Simulation summary

crystal & system & method & remark & result \\
\hline
SiO2(101) surface (α-cristobalite) bearing 4.9 OH/nm² as single silanols & reaction O-Mn(iPr-amd)* + NH3 → O-Mn(NH2)* + HiPr-amd (co-reactant's ligand exchange; following O-H* + Mn(iPr-amd)2 → O-Mn(iPr-amd)* + HiPr-amd; the grafted Mn is bonded to one O and one OH of the surface; iPr-amd = N,N'-diisopropylacetamidinato), surface cell area 1.63 nm² & ωB97M-V//r2SCAN+rVV10 & not checked against measurements & precursor-state adsorption energy before reaction (negative = bound) -0.87 eV; reaction energy at the most stable site found, from separated reactants to separated products 0.99 eV; reaction energy excluding product desorption (separated reactants to adsorbed products) 0.03 eV \\
Si(100)-(2×1), with one H on each dimer atom & reaction Si-H* + Co(iPr-amd)2 → Si-Co(iPr-amd)* + HiPr-amd (ligand exchange on a hydrogen-ended surface; iPr-amd = N,N'-diisopropylacetamidinato), 1.18 nm² cell & RPBE//r2SCAN+rVV10 & not checked against measurements; a structure isn't fully relaxed & precursor-state adsorption energy before reaction (negative = bound) 0.67 eV; overall reaction energy, from separated reactants to separated products 1.01 eV; reaction energy at the most stable site found, from separated reactants to separated products 0.18 eV; reaction energy excluding product desorption (separated reactants to adsorbed products) 1.91 eV \\
β-Si3N4(0001) surface with 6.0 NH2/nm² and 6.0 NH/nm² & reaction N-H* + Sn(iPr)(NMe2)3 → N-Sn(iPr)(NMe2)2* + HNMe2 (first ligand exchange), 1.50 nm² surface cell & HSE06-D3(BJ)//r2SCAN+rVV10 & not checked against measurements & energy of adsorption of the unreacted species (exothermic taken as negative) -0.97 eV; energy of the separated products relative to the separated reactants -0.75 eV; reaction energy from separated reactants to separated products at the most favorable site found -0.84 eV; energy change on going from infinitely separated reactants to surface-bound products, before any desorb -0.18 eV \\
dimerized Ge(100)-(2×1) with one terminal Ge-H bond per dimer atom & etch step (*Ge)Ge(OH)3 + H2O(g) → *GeH + Ge(OH)4(g) (H2O breaking the last Ge-Ge back bond; once the site has reacted with 2 H2O), 1.28 nm² supercell & RPBE//r2SCAN+rVV10 & not checked against measurements & adsorption energy of the pre-reaction complex (negative if exothermic) -0.17 eV \\